Calculated properties

vdW-DF-cx predicts that Sn5Se6 (space group R-3m) has an enthalpy of formation of -0.41 eV per atom. r²SCAN predicts that Ga₄GeS₄ (space group Pa3̄) has an enthalpy of formation of -0.68 eV per atom. r²SCAN predicts that copper palladium sulfide (CuPdS₂) (space group Pmna) has an enthalpy of formation of -0.34 eV per atom. r²SCAN gives Rh3Tl2S2 (space group R-3m) an enthalpy of formation of -0.40 eV per atom. r2SCANh predicts that HgTeO3 (space group P-1) has an enthalpy of formation of -0.80 eV per atom. In experiments on HgTeO3 (phase not stated), the formation enthalpy is -441.62 kJ/mol. r2SCAN+rVV10 gives the Hg-Sn compound Hg₇Sn (space group P6̄m2) an enthalpy of formation of 0.04 eV per atom. r²SCAN gives scandium tantalum carbide (ScTa₄C₄) (space group I4/m) an enthalpy of formation of -0.79 eV per atom. r²SCAN gives the Hf-Mn-Ga compound Hf₃Mn₂Ga₆ (space group Pmmn) an enthalpy of formation of -0.46 eV per atom.